a film of cubic NaBr(100) on tetragonal Ba2SnO4(001) was studied in r2SCAN+rVV10, where its work of separation per unit area equals 0.641 J m⁻², its minimum distance across the interface d_min equals 2.47 angstrom and its dipole potential step across the interface equals 2.07 eV. Within r2SCAN+rVV10, a film of fcc Pt(111) on hexagonal Nb2GaC(0001) is found to have a work of separation per unit area of 5.98 J m⁻², a minimum distance across the interface d_min of 2.52 angstrom and a Φ(Pt) − Φ(Nb2GaC) of 1.08 eV. a film of fcc Al(110) on trigonal BaZnO2(01-12) was studied in r2SCAN+rVV10 (remark: this method failed a lab check: work of separation), where its work of separation per unit area equals 1.76 J m⁻². Within r2SCAN+rVV10, a film of hexagonal ZnO(11-20) on monoclinic ScAl3N4(010) [wurtzite (11-20)] is found to have a work of separation per unit area of 3.83 J m⁻², a minimum distance across the interface d_min of 1.84 angstrom and a dipole potential step across the interface of 0.804 eV.